Relaxed structures from a DFT study of Bi on Al's site in Al7BN8 (Cm)

They can include metastable forms and reference structures, such as a clean host or a free molecule. Learned potentials proposed many of the starting structures, and made any amorphous part.

A periodic cell (Al104B15BiN120, charge -4), relaxed in r2SCAN with forces of up to 0.14 eV/Å left:
240
Lattice="9.7746 -9.1373 5.2844 -9.7746 -9.1373 -5.2844 4.8652 -9.1373 -10.5552" pbc="T T T"
N -1.672 -16.337 -13.363
Bi -5.207 -16.786 -13.255
Al 0.062 -22.846 -13.134
Al 0.044 -13.672 -13.128
N -1.744 -19.789 -13.037
N 0.834 -21.321 -12.28
N 0.65 -18.218 -12.299
N 0.877 -15.18 -12.28
Al -2.363 -15.079 -12.283
B -2.441 -18.855 -11.967
N -4.102 -14.863 -12.049
N 2.981 -21.324 -10.677
N 2.99 -15.21 -10.663
N -1.914 -12.17 -10.664
N 3.098 -24.362 -10.554
N -1.812 -18.36 -10.603
Al 0.047 -18.269 -10.561
Al -0.01 -12.168 -10.551
Al 0.108 -21.314 -10.536
N 3.125 -18.264 -10.536
Al -4.92 -15.192 -10.525
N -1.708 -15.232 -10.531
Al 0.144 -15.219 -10.541
N 3.132 -12.146 -10.513
N -4.272 -16.733 -9.65
Al -2.393 -16.736 -9.706
Al -2.425 -13.749 -9.672
Al 2.475 -22.892 -9.63
N 5.505 -22.823 -9.634
N 0.636 -19.776 -9.641
Al 2.508 -19.771 -9.646
N 5.476 -19.81 -9.642
N 0.635 -16.768 -9.635
Al 2.505 -16.767 -9.639
N 5.487 -16.722 -9.635
N -4.296 -13.687 -9.559
N 0.615 -13.67 -9.634
N 5.494 -13.735 -9.637
Al 2.491 -13.645 -9.635
N 0.62 -10.675 -9.643
Al 2.528 -10.594 -9.603
N 5.51 -10.644 -9.621
Al 0.06 -19.769 -7.87
Al 4.946 -19.751 -7.856
Al 9.826 -19.797 -7.867
Al 4.951 -16.757 -7.853
Al 0.057 -16.734 -7.87
Al 9.834 -16.733 -7.86
Al 0.054 -13.731 -7.864
Al 4.924 -13.736 -7.864
Al -4.807 -10.656 -7.851
Al 0.069 -10.665 -7.87
Al 4.873 -10.675 -7.851
N 2.985 -22.882 -7.799
Al 4.924 -22.824 -7.849
N 7.934 -22.547 -7.795
N 7.919 -19.859 -7.816
N 3.032 -19.636 -7.796
N 3.04 -16.882 -7.796
N -1.856 -16.627 -7.829
N 7.918 -16.616 -7.798
N 7.922 -13.858 -7.793
N -1.862 -13.836 -7.807
Al -4.825 -13.664 -7.82
N 3.021 -13.653 -7.805
N -6.724 -10.776 -7.787
N -1.848 -10.544 -7.814
N 2.973 -10.964 -7.727
N 2.31 -7.272 -7.624
N 10.56 -18.27 -7.052
N 0.642 -21.251 -6.994
Al 2.484 -21.279 -6.973
B 7.328 -21.277 -7.036
N 10.427 -21.294 -6.984
N 5.694 -21.229 -7.025
N 0.817 -18.253 -7.02
B 2.459 -18.267 -7.006
Al 7.381 -18.254 -6.975
N 5.541 -18.248 -6.988
Al 2.485 -15.254 -6.976
N -4.075 -15.224 -7.016
B -2.438 -15.211 -7.022
N 0.645 -15.24 -6.993
N 5.705 -15.247 -7.012
B 7.339 -15.238 -6.997
N 10.42 -15.22 -7.004
N 5.504 -12.262 -7.006
B -7.307 -12.159 -6.978
N -4.223 -12.16 -6.965
Al -2.382 -12.177 -6.988
N 0.782 -12.223 -7.014
B 2.427 -12.216 -6.998
Al 7.339 -12.247 -6.969
N 0.638 -9.206 -6.981
Al 2.511 -9.157 -7.05
N -4.02 -9.128 -7.033
B -2.389 -9.112 -7.021
N 5.963 -9.655 -6.745
N 12.709 -18.29 -5.582
N 2.987 -18.266 -5.399
N -1.908 -15.222 -5.417
N 7.863 -15.229 -5.398
N -6.776 -12.165 -5.37
N 2.957 -12.207 -5.372
N -1.877 -9.139 -5.395
Al 5.02 -21.324 -5.265
Al 0.131 -18.265 -5.258
Al 4.892 -18.265 -5.267
N 8.012 -18.28 -5.256
Al 9.899 -18.277 -5.268
Al -0.008 -15.229 -5.276
N 3.136 -15.24 -5.254
Al 5.019 -15.237 -5.252
Al 9.768 -15.229 -5.278
Al -4.882 -12.16 -5.256
N -1.743 -12.188 -5.261
Al 0.13 -12.188 -5.262
Al 4.86 -12.181 -5.284
N -6.518 -9.166 -5.257
Al -4.674 -9.141 -5.265
Al 0.014 -9.144 -5.289
Al 4.961 -9.128 -5.297
N 2.938 -6.037 -5.306
N 3.129 -21.299 -5.245
N 7.999 -12.197 -5.242
N 3.083 -9.15 -5.246
Al 0.07 -6.033 -5.178
Al -7.13 -7.557 -4.48
N 0.624 -19.816 -4.378
Al 7.373 -19.766 -4.362
Al -2.384 -16.772 -4.385
N 5.528 -16.774 -4.351
N 0.619 -16.721 -4.363
Al 2.499 -16.724 -4.352
N 10.348 -16.731 -4.406
N -4.268 -13.676 -4.357
Al -2.386 -13.67 -4.37
N 0.607 -13.733 -4.364
Al 2.491 -13.743 -4.369
N 5.49 -13.685 -4.363
Al 7.359 -13.687 -4.363
Al -2.347 -10.689 -4.37
Al 2.485 -10.636 -4.362
N -4.186 -7.582 -4.407
Al -2.346 -7.582 -4.368
N 0.592 -7.623 -4.362
Al 2.476 -7.634 -4.39
Al 2.505 -19.812 -4.348
N 5.49 -19.765 -4.35
Al 7.431 -16.788 -4.329
Al 12.27 -16.776 -4.34
N 10.356 -13.72 -4.347
N -4.212 -10.689 -4.348
N 5.448 -10.701 -4.303
Al 7.328 -10.727 -4.322
Al -7.255 -10.583 -4.324
N 0.602 -10.646 -4.343
N 0.604 -4.491 -4.306
Al 2.492 -4.5 -4.322
N -1.834 -16.848 -2.575
Al 0.097 -16.756 -2.564
Al 4.978 -16.735 -2.574
N 3.053 -13.793 -2.554
Al 0.075 -13.685 -2.584
Al 4.969 -13.71 -2.581
Al 9.77 -13.592 -2.58
Al 0.078 -10.665 -2.571
Al -4.732 -10.641 -2.576
Al 4.929 -10.644 -2.553
Al 0.084 -7.593 -2.581
Al 4.958 -7.621 -2.596
Al -4.776 -7.522 -2.638
N 7.993 -16.876 -2.5
Al 10.089 -16.705 -2.537
N 3.062 -16.636 -2.531
N -1.841 -13.567 -2.531
N 7.879 -13.54 -2.523
N -1.834 -10.768 -2.514
N 7.915 -10.779 -2.507
N 3.022 -10.516 -2.502
N 3.035 -7.734 -2.523
N -1.814 -7.476 -2.517
N -1.826 -4.666 -2.498
Al 0.08 -4.553 -2.542
N 3.037 -4.415 -2.477
N 0.654 -18.319 -1.781
N 0.833 -15.182 -1.773
Al 2.488 -18.252 -1.653
Al -2.374 -15.231 -1.714
B 2.474 -15.166 -1.719
N 5.589 -15.217 -1.733
Al 7.439 -15.234 -1.697
B 11.975 -15.12 -1.653
B -2.413 -12.193 -1.704
N 0.662 -12.174 -1.714
Al 2.502 -12.175 -1.703
N 5.694 -12.175 -1.718
B 7.322 -12.181 -1.713
Al -2.372 -9.107 -1.714
N 0.824 -9.123 -1.738
B 2.456 -9.128 -1.725
N 5.537 -9.125 -1.709
Al 7.378 -9.124 -1.716
N 0.672 -6.085 -1.712
Al 2.511 -6.083 -1.702
B -2.411 -6.043 -1.702
Al -2.375 -3.013 -1.684
N 0.835 -3.033 -1.715
N 10.383 -15.008 -1.618
N 3.066 -15.131 -0.245
N 7.866 -12.18 -0.125
N 2.982 -9.119 -0.119
Al 0.138 -15.267 0.039
Al 4.934 -15.21 -0.009
Al 0.015 -12.202 0.009
N 3.131 -12.16 0.022
Al 5 -12.178 0.029
Al 9.766 -12.167 0.003
Al 0.136 -9.13 0.015
Al 4.88 -9.126 0.003
N 8.024 -9.13 0.007
Al 0.012 -6.083 0.002
N 3.144 -6.083 0.028
Al 5.021 -6.084 0.024
Al 0.142 -3.028 0.04
N 7.993 -15.195 0.065
N 0.919 -16.833 0.469
Al 2.525 -13.682 0.92
N 5.507 -13.708 0.939
Al 7.376 -13.709 0.945
Al 2.494 -10.676 0.912
N 5.499 -10.626 0.907
Al 7.378 -10.629 0.888
Al 2.504 -7.573 0.917
N 5.505 -7.631 0.915
Al 2.506 -4.587 0.92
Al 9.843 -10.665 2.676
N 7.929 -10.565 2.695
B 7.344 -9.145 3.515
Al 9.751 -9.14 5.264

A periodic cell (Al41B6BiN48, charge +2), relaxed in HSE06 with forces of up to 0.23 eV/Å left:
96
Lattice="9.7657 0 0.0055 4.8829 -9.1373 0.0027 -0.0177 0 -10.5579" pbc="T T T"
N 3.132 -0.022 -10.553
Al 4.999 -0.022 -10.554
N 12.898 -6.105 -10.526
Al 9.894 -3.051 -10.534
N 8.017 -3.041 -10.529
N 5.562 -7.642 -9.8
Al 7.478 -7.641 -9.696
Al 12.161 -7.589 -9.73
Al 2.484 -4.605 -9.65
N 10.308 -7.589 -9.637
N 10.374 -4.596 -9.628
N 5.485 -4.55 -9.626
Al 7.376 -4.528 -9.648
N 5.484 -1.55 -9.628
Al 7.359 -1.562 -9.649
Al 2.488 -1.493 -9.646
N 10.364 -1.483 -9.623
Bi 4.932 -7.628 -7.854
Al 9.836 -4.562 -7.859
Al 4.939 -4.488 -7.864
Al 9.803 -1.629 -7.868
Al 4.945 -1.506 -7.858
N 7.866 -7.742 -7.791
Al 9.814 -7.621 -7.845
N 12.618 -7.493 -7.809
N 3.031 -4.713 -7.788
N 7.921 -4.423 -7.796
N 7.908 -1.653 -7.796
N 3.037 -1.394 -7.787
N 10.383 -9.132 -6.983
N 10.569 -6.085 -6.998
Al 7.459 -6.049 -6.958
B 12.166 -6.023 -6.956
N 10.431 -3.073 -6.979
Al 2.498 -3.048 -6.967
N 5.713 -3.02 -7.002
B 7.335 -3.048 -6.979
B 2.529 -0.051 -6.968
N 5.591 -5.949 -6.909
N 0.873 -0.146 -6.934
Al 7.31 -0.072 -6.947
N 12.74 -6.089 -5.412
N 7.86 -3.045 -5.406
N 2.982 -0.011 -5.403
N 3.143 -3.051 -5.254
Al 9.759 -3.065 -5.265
Al 4.875 -0.001 -5.255
N 8.021 0 -5.265
N 8.027 -6.087 -5.235
Al 9.899 -6.091 -5.226
Al 4.86 -6.049 -5.189
Al 5.018 -3.029 -5.244
Al 0.116 -0.04 -5.171
N 5.496 -7.587 -4.378
Al 7.388 -7.582 -4.36
Al 12.252 -7.65 -4.358
Al 2.507 -1.572 -4.351
Al 7.379 -1.497 -4.352
N 10.38 -7.642 -4.349
N 5.509 -4.567 -4.34
Al 7.39 -4.593 -4.347
Al 2.491 -4.524 -4.35
N 10.385 -4.547 -4.342
N 10.389 -1.58 -4.339
N 5.504 -1.49 -4.348
Al 4.963 -7.625 -2.586
Al 9.846 -7.603 -2.57
Al 9.85 -4.582 -2.566
Al 4.962 -4.534 -2.572
Al 4.966 -1.536 -2.571
Al 9.848 -1.536 -2.571
N 12.813 -7.748 -2.521
N 7.925 -7.483 -2.518
N 7.932 -4.698 -2.511
N 3.048 -4.437 -2.511
N 3.048 -1.664 -2.514
N 7.929 -1.39 -2.515
N 5.723 -6.083 -1.768
B 7.355 -6.081 -1.74
N 10.442 -6.094 -1.71
Al 12.277 -6.089 -1.711
B 2.464 -3.046 -1.717
N 5.557 -3.04 -1.7
Al 7.395 -3.045 -1.696
N 10.606 -3.049 -1.722
N 0.673 -0.007 -1.748
Al 2.513 -0.009 -1.721
N 5.724 0.001 -1.739
B 7.338 -0.006 -1.745
N 7.872 -6.074 -0.139
N 2.983 -3.051 -0.114
Al 9.745 -0.055 -0.067
N 7.859 -0.002 -0.122
Al 9.762 -6.069 -0.013
Al 5.021 -6.038 -0.05
Al 4.88 -3.039 0.002

A periodic cell (Al41B6BiN48, charge +1, net moment 1 μB), relaxed in HSE06 with forces of up to 0.15 eV/Å left:
96
Lattice="9.7657 0 0.0055 4.8829 -9.1373 0.0027 -0.0177 0 -10.5579" pbc="T T T"
Al 4.996 0 -10.551
N 12.893 -6.082 -10.539
Al 4.854 -3.029 -10.55
N 8.008 -3.016 -10.534
Al 9.884 -3.04 -10.518
N 3.125 -0.002 -10.535
N 5.567 -7.612 -9.851
Al 7.461 -7.547 -9.764
N 10.345 -7.577 -9.686
Al 12.186 -7.568 -9.711
Al 7.376 -4.516 -9.655
Al 2.47 -4.602 -9.646
N 10.354 -4.594 -9.629
N 5.486 -4.536 -9.636
Al 2.476 -1.471 -9.617
N 5.466 -1.536 -9.624
Al 7.349 -1.538 -9.647
N 10.358 -1.473 -9.6
N 7.958 -7.327 -8.032
Al 9.783 -7.554 -7.902
Al 9.802 -4.581 -7.861
Al 4.938 -4.495 -7.87
Bi 5.021 -7.701 -7.822
N 12.581 -7.434 -7.814
N 3.032 -4.724 -7.803
N 7.9 -4.305 -7.797
Al 9.776 -1.658 -7.845
N 7.885 -1.601 -7.795
Al 4.954 -1.493 -7.844
N 3.042 -1.47 -7.723
N 10.345 -9.09 -7.004
Al 12.174 -9.129 -6.969
N 10.572 -6.069 -6.997
B 12.16 -6.066 -6.997
Al 7.444 -5.944 -6.999
N 10.414 -3.118 -6.972
N 5.696 -3.001 -7.002
B 7.328 -3.015 -7.001
N 5.588 -5.914 -6.906
Al 2.477 -3.146 -6.949
N 0.941 -0.378 -6.795
B 2.406 -0.52 -6.705
N 12.738 -6.103 -5.395
N 7.852 -3.038 -5.404
N 2.993 -0.109 -5.36
N 8.014 -6.097 -5.257
Al 9.747 -3.083 -5.259
Al 4.884 -0.015 -5.268
N 7.997 -0.004 -5.267
Al 4.859 -6.06 -5.214
Al 9.888 -6.101 -5.247
N 3.124 -3.08 -5.234
Al 5.005 -3.041 -5.249
Al 0.087 -0.078 -5.141
N 10.367 -7.653 -4.359
Al 12.245 -7.651 -4.357
N 5.491 -7.609 -4.388
Al 7.377 -7.601 -4.388
Al 7.376 -4.598 -4.368
Al 7.367 -1.503 -4.357
Al 2.483 -4.562 -4.34
N 5.497 -4.573 -4.342
N 10.377 -4.564 -4.34
Al 2.483 -1.638 -4.277
N 10.368 -1.617 -4.29
N 5.494 -1.504 -4.348
Al 4.968 -7.622 -2.588
Al 9.833 -7.604 -2.581
Al 9.84 -4.578 -2.57
Al 4.949 -4.527 -2.579
Al 4.965 -1.532 -2.567
N 12.811 -7.747 -2.522
N 7.918 -7.497 -2.546
N 7.922 -4.675 -2.543
N 3.038 -4.431 -2.5
N 3.046 -1.676 -2.476
Al 9.823 -1.543 -2.54
N 7.912 -1.383 -2.512
N 5.712 -6.066 -1.789
B 7.351 -6.039 -1.757
N 10.599 -9.134 -1.74
N 10.437 -6.092 -1.732
Al 12.27 -6.09 -1.711
N 10.597 -3.054 -1.702
B 2.457 -3.045 -1.691
N 5.546 -3.037 -1.696
Al 7.383 -3.039 -1.7
N 0.666 -0.013 -1.748
Al 2.506 -0.003 -1.707
B 7.336 0.001 -1.736
N 7.873 -6.018 -0.238
N 12.746 -9.129 -0.124
Al 5.014 -6.029 -0.055
N 2.972 -3.038 -0.091
Al 9.754 -0.025 -0.052
Al 9.76 -6.068 -0.031

A periodic cell (Al41B6BiN48), relaxed in HSE06 with forces of up to 0.22 eV/Å left:
96
Lattice="9.7657 0 0.0055 4.8829 -9.1373 0.0027 -0.0177 0 -10.5579" pbc="T T T"
Al 9.873 -9.13 -10.551
Al 4.855 -3.019 -10.551
N 8.001 -9.132 -10.528
N 8.007 -3.011 -10.534
Al 9.883 -3.031 -10.506
N 5.553 -7.582 -9.861
Al 7.434 -7.533 -9.769
N 10.337 -7.572 -9.702
Al 12.182 -7.548 -9.701
Al 7.367 -4.513 -9.656
Al 2.465 -4.594 -9.648
N 10.347 -4.595 -9.633
N 5.481 -4.522 -9.645
Al 2.483 -1.464 -9.597
N 5.479 -1.527 -9.633
Al 7.362 -1.526 -9.646
N 10.362 -1.466 -9.59
N 7.97 -7.288 -8.058
Al 9.787 -7.55 -7.91
Al 9.778 -4.596 -7.868
Al 4.928 -4.498 -7.875
Bi 5.002 -7.752 -7.797
N 12.542 -7.392 -7.839
N 3.021 -4.719 -7.815
N 7.886 -4.296 -7.804
Al 9.797 -1.655 -7.818
N 7.893 -1.59 -7.794
Al 4.97 -1.493 -7.848
N 3.083 -1.512 -7.732
N 10.352 -9.087 -7.007
Al 12.189 -9.09 -6.986
N 10.548 -6.065 -6.996
B 12.132 -6.081 -7.046
Al 7.418 -5.94 -7.008
Al 2.465 -3.15 -6.951
N 10.401 -3.158 -6.978
N 5.701 -2.997 -7.006
B 7.326 -3.006 -7.008
N 5.57 -5.907 -6.924
N 1.021 -0.545 -6.693
B 2.418 -0.614 -6.646
N 12.738 -6.105 -5.384
N 7.857 -3.039 -5.405
N 8.008 -6.096 -5.264
Al 9.884 -6.102 -5.25
Al 9.754 -3.085 -5.26
Al 5.003 -3.038 -5.257
N 3.035 -0.121 -5.312
Al 4.904 -0.017 -5.266
N 8.005 -0.003 -5.272
Al 4.86 -6.066 -5.234
N 3.12 -3.083 -5.232
Al 0.107 -0.1 -5.146
N 10.378 -7.65 -4.357
N 5.498 -7.616 -4.393
Al 7.384 -7.613 -4.4
Al 12.257 -7.648 -4.361
Al 7.371 -4.597 -4.375
Al 7.381 -1.502 -4.362
Al 2.482 -4.569 -4.346
N 5.492 -4.572 -4.348
N 10.375 -4.569 -4.337
Al 2.473 -1.641 -4.273
N 5.511 -1.509 -4.346
N 10.354 -1.637 -4.25
Al 4.972 -7.62 -2.594
Al 9.832 -7.601 -2.585
Al 9.84 -4.571 -2.57
Al 4.946 -4.524 -2.587
Al 4.967 -1.529 -2.572
N 12.814 -7.745 -2.52
N 7.916 -7.493 -2.549
N 7.922 -4.664 -2.55
N 3.035 -4.426 -2.503
N 3.048 -1.677 -2.471
Al 9.817 -1.542 -2.516
N 7.909 -1.377 -2.506
N 5.709 -6.057 -1.8
B 7.346 -6.031 -1.763
N 10.597 -9.13 -1.742
B 12.221 -9.13 -1.725
N 10.434 -6.089 -1.737
Al 12.267 -6.086 -1.716
N 10.597 -3.055 -1.687
B 2.459 -3.039 -1.683
N 5.545 -3.034 -1.7
Al 7.381 -3.034 -1.699
N 0.667 -0.008 -1.743
Al 2.506 -0.002 -1.705
N 7.867 -6.006 -0.251
N 12.75 -9.117 -0.122
Al 5.007 -6.021 -0.058
N 2.973 -3.028 -0.091
Al 9.75 -6.066 -0.036
N 12.901 -6.067 0.007
Al 9.764 0 -0.037

A periodic cell (Al41B6BiN48, charge -1, net moment 1 μB), relaxed in HSE06 with forces of up to 0.43 eV/Å left:
96
Lattice="9.7657 0 0.0055 4.8829 -9.1373 0.0027 -0.0177 0 -10.5579" pbc="T T T"
Al 4.861 -3.02 -10.552
N 8.014 -9.132 -10.525
N 8.01 -3.015 -10.541
Al 9.888 -3.045 -10.51
N 5.583 -7.583 -9.866
N 10.367 -7.578 -9.712
Al 12.216 -7.563 -9.683
Al 7.446 -7.533 -9.75
Al 7.368 -4.517 -9.651
Al 2.469 -4.599 -9.642
N 10.351 -4.604 -9.635
N 5.482 -4.516 -9.647
Al 2.493 -1.471 -9.602
N 5.484 -1.526 -9.64
Al 7.371 -1.526 -9.644
N 10.385 -1.5 -9.608
N 8.023 -7.271 -8.064
Al 9.828 -7.529 -7.911
Al 9.763 -4.581 -7.867
Al 4.924 -4.501 -7.866
Al 4.981 -1.485 -7.851
Bi 4.945 -7.816 -7.834
N 12.51 -7.327 -7.812
N 3.009 -4.685 -7.814
N 7.879 -4.311 -7.809
N 7.848 -1.667 -7.778
Al 9.762 -1.606 -7.839
N 3.096 -1.493 -7.737
N 10.374 -9.08 -7.015
Al 12.223 -9.095 -7.03
Al 7.395 -5.955 -7.012
N 10.542 -6.031 -6.985
B 12.125 -6.044 -7.039
Al 2.449 -3.121 -6.959
N 10.383 -3.13 -6.992
N 5.686 -2.989 -7.009
B 7.309 -3.016 -7.029
N 5.581 -5.846 -6.896
N 1.04 -0.56 -6.687
B 2.43 -0.603 -6.649
N 12.737 -6.088 -5.371
N 7.852 -3.049 -5.399
Al 4.866 -6.063 -5.253
N 8.009 -6.099 -5.258
Al 9.879 -6.092 -5.251
Al 9.748 -3.075 -5.27
Al 5 -3.046 -5.265
N 3.048 -0.112 -5.313
Al 4.917 -0.011 -5.277
N 8.012 -0.002 -5.29
N 3.111 -3.072 -5.235
Al 0.117 -0.084 -5.154
N 5.502 -7.612 -4.377
Al 7.385 -7.61 -4.398
N 10.383 -7.644 -4.362
Al 12.264 -7.641 -4.378
Al 7.363 -4.599 -4.379
N 5.511 -1.509 -4.355
Al 7.383 -1.505 -4.379
Al 2.485 -4.561 -4.345
N 5.486 -4.568 -4.33
N 10.376 -4.558 -4.337
Al 2.471 -1.629 -4.278
N 10.353 -1.627 -4.25
Al 4.974 -7.625 -2.581
Al 9.834 -7.603 -2.592
Al 9.838 -4.571 -2.574
Al 4.946 -4.527 -2.579
Al 4.966 -1.529 -2.581
N 12.814 -7.745 -2.533
N 7.919 -7.498 -2.546
N 7.921 -4.67 -2.548
N 3.034 -4.425 -2.498
N 3.046 -1.676 -2.473
Al 9.817 -1.537 -2.514
N 7.908 -1.384 -2.522
N 10.592 -9.132 -1.755
N 5.711 -6.058 -1.789
B 7.349 -6.033 -1.757
B 12.223 -9.136 -1.731
N 10.436 -6.09 -1.742
Al 12.271 -6.093 -1.716
N 10.598 -3.058 -1.694
B 2.462 -3.044 -1.684
N 5.546 -3.031 -1.703
Al 7.383 -3.035 -1.706
N 0.662 -0.012 -1.722
Al 2.501 -0.001 -1.694
N 7.878 -6.009 -0.251
N 12.737 -9.128 -0.167
N 2.982 -3.037 -0.098
Al 9.903 -9.129 0.002
Al 9.76 -6.075 -0.034
N 12.91 -6.072 0.007
Al 5.018 -6.027 -0.041
Al 9.752 -0.003 0.006

A periodic cell (Al41B6BiN48, charge -2), relaxed in HSE06:
96
Lattice="9.7657 0 0.0055 4.8829 -9.1373 0.0027 -0.0177 0 -10.5579" pbc="T T T"
N 8.013 -9.127 -10.513
Al 9.892 -9.122 -10.55
Al 14.571 -9.132 -10.516
N 12.886 -6.092 -10.525
Al 4.858 -3.01 -10.535
N 7.997 -2.996 -10.525
Al 9.874 -3.04 -10.496
N 5.585 -7.581 -9.854
N 10.383 -7.581 -9.699
Al 7.44 -7.531 -9.72
Al 12.249 -7.622 -9.623
Al 2.461 -4.608 -9.621
N 10.341 -4.601 -9.622
N 5.47 -4.51 -9.634
Al 7.358 -4.503 -9.635
Al 2.483 -1.466 -9.589
N 5.487 -1.516 -9.633
Al 7.391 -1.47 -9.61
N 10.381 -1.504 -9.601
N 8.04 -7.269 -8.044
Al 9.852 -7.508 -7.898
Al 9.74 -4.566 -7.853
Bi 4.855 -7.858 -7.832
N 12.473 -7.224 -7.751
N 2.996 -4.635 -7.796
Al 4.911 -4.489 -7.843
N 7.863 -4.329 -7.797
Al 9.722 -1.594 -7.836
Al 4.983 -1.47 -7.846
N 7.819 -1.744 -7.728
N 3.094 -1.472 -7.73
Al 12.243 -9.096 -7.097
N 10.382 -9.067 -7.014
Al 7.367 -5.965 -6.999
N 10.515 -5.992 -6.952
B 12.108 -5.983 -6.994
N 10.361 -3.115 -6.979
N 5.662 -2.976 -6.995
B 7.29 -3.035 -7.02
N 5.574 -5.801 -6.863
Al 2.427 -3.085 -6.948
N 1.028 -0.56 -6.686
B 2.417 -0.586 -6.65
N 7.835 -3.062 -5.373
Al 9.798 -9.136 -5.28
N 12.881 -9.131 -5.309
N 12.721 -6.051 -5.345
Al 9.728 -3.064 -5.257
Al 4.983 -3.045 -5.256
N 3.039 -0.1 -5.307
Al 4.854 -6.05 -5.248
N 7.989 -6.096 -5.236
Al 9.854 -6.074 -5.231
N 3.092 -3.056 -5.219
Al 0.1 -0.066 -5.163
N 5.49 -7.604 -4.363
Al 7.37 -7.607 -4.384
N 10.371 -7.631 -4.36
Al 12.254 -7.629 -4.397
Al 7.338 -4.599 -4.36
N 5.493 -1.501 -4.355
Al 7.368 -1.499 -4.398
N 5.463 -4.557 -4.301
Al 2.468 -4.542 -4.318
N 10.358 -4.543 -4.314
Al 2.455 -1.61 -4.269
N 10.339 -1.608 -4.243
N 12.801 -7.73 -2.556
Al 4.959 -7.621 -2.57
Al 9.822 -7.597 -2.589
Al 9.823 -4.566 -2.553
Al 4.93 -4.521 -2.555
Al 4.948 -1.525 -2.581
N 7.909 -7.495 -2.534
N 7.906 -4.668 -2.526
N 3.018 -4.42 -2.47
N 3.029 -1.668 -2.461
Al 9.799 -1.527 -2.506
N 7.891 -1.39 -2.55
N 10.565 -9.129 -1.767
N 5.699 -6.052 -1.769
B 7.326 -0.002 -1.76
Al 7.366 -9.13 -1.672
N 10.424 -6.088 -1.728
Al 12.262 -6.105 -1.692
B 7.34 -6.023 -1.735
N 10.583 -3.051 -1.68
B 2.451 -3.044 -1.668
N 5.533 -3.02 -1.691
Al 7.371 -3.019 -1.693
N 0.643 -0.007 -1.701
N 12.707 -9.135 -0.266
N 7.874 -6.005 -0.232
N 2.975 -3.035 -0.085
Al 9.762 -6.081 -0.011
Al 5.009 -6.029 -0.019

A periodic cell (Al41B6BiN48, charge -3, net moment 1 μB), relaxed in HSE06 with forces of up to 0.42 eV/Å left:
96
Lattice="9.7657 0 0.0055 4.8829 -9.1373 0.0027 -0.0177 0 -10.5579" pbc="T T T"
Al 4.866 -3.031 -10.553
N 8.001 -9.127 -10.508
N 8.005 -3.031 -10.526
Al 9.884 -3.035 -10.508
N 5.579 -7.586 -9.853
Al 12.215 -7.558 -9.775
N 10.361 -7.584 -9.741
Al 7.449 -7.525 -9.742
Al 2.49 -4.596 -9.711
N 10.365 -4.601 -9.657
N 5.501 -4.53 -9.645
Al 7.383 -4.537 -9.646
Al 2.496 -1.466 -9.57
N 5.483 -1.537 -9.626
Al 7.37 -1.548 -9.619
N 10.388 -1.496 -9.595
N 8.026 -7.275 -8.057
Al 9.839 -7.53 -7.934
N 12.512 -7.358 -7.923
N 3.03 -4.673 -7.895
Al 9.787 -4.577 -7.885
Al 4.937 -4.509 -7.862
Bi 4.945 -7.794 -7.814
N 7.901 -4.313 -7.807
N 7.86 -1.668 -7.763
Al 9.777 -1.583 -7.821
Al 4.992 -1.487 -7.837
N 3.111 -1.5 -7.709
B 12.158 -6.065 -7.098
N 10.388 -9.074 -7.016
Al 12.243 -9.073 -7.022
Al 7.411 -5.955 -6.992
N 10.543 -6.039 -7.034
N 10.406 -3.128 -6.999
N 5.705 -2.987 -7.004
B 7.331 -3.014 -7.016
Al 2.477 -3.161 -6.949
N 5.608 -5.81 -6.841
N 1.064 -0.554 -6.669
B 2.452 -0.611 -6.622
N 12.712 -6.1 -5.638
N 7.886 -3.042 -5.399
N 12.91 -9.101 -5.269
N 8.051 -6.104 -5.252
Al 9.934 -6.095 -5.267
Al 5.017 -3.052 -5.256
Al 9.79 -3.088 -5.264
N 3.083 -0.128 -5.297
Al 4.958 -0.001 -5.264
Al 4.82 -6.056 -5.199
N 3.132 -3.124 -5.217
Al 0.13 -0.082 -5.142
N 5.538 -7.626 -4.38
Al 7.412 -7.613 -4.384
N 10.423 -7.638 -4.362
Al 7.392 -4.602 -4.371
N 5.532 -1.511 -4.351
Al 7.407 -1.486 -4.368
Al 12.344 -7.504 -4.307
Al 2.574 -4.71 -4.28
N 10.422 -4.569 -4.344
N 5.529 -4.547 -4.326
Al 2.493 -1.665 -4.262
N 10.37 -1.631 -4.244
Al 4.894 -7.578 -2.606
Al 9.891 -7.614 -2.589
Al 4.874 -4.579 -2.599
Al 9.896 -4.561 -2.579
Al 4.966 -1.554 -2.574
N 7.96 -7.485 -2.535
N 7.964 -4.686 -2.544
N 3.052 -1.603 -2.463
N 7.913 -1.459 -2.511
Al 9.815 -1.521 -2.509
N 12.77 -7.963 -2.435
N 2.996 -4.214 -2.399
Al 12.362 -6.088 -1.926
N 5.76 -6.063 -1.778
N 10.486 -6.09 -1.764
B 7.378 -6.041 -1.762
N 5.541 -9.119 -1.727
Al 7.381 -9.099 -1.692
N 5.545 -3.068 -1.705
Al 7.384 -3.083 -1.704
B 2.475 -2.977 -1.663
N 10.584 -3.015 -1.675
B 7.348 -0.069 -1.715
N 5.698 -0.043 -1.736
N 7.908 -6.016 -0.245
Al 9.795 -6.073 -0.07
N 12.921 -6.069 -0.089
Al 5.022 -6.034 -0.059
N 2.992 -2.985 -0.061
N 7.866 -0.044 -0.115
Al 5.007 -0.01 0
Al 9.762 -0.004 0
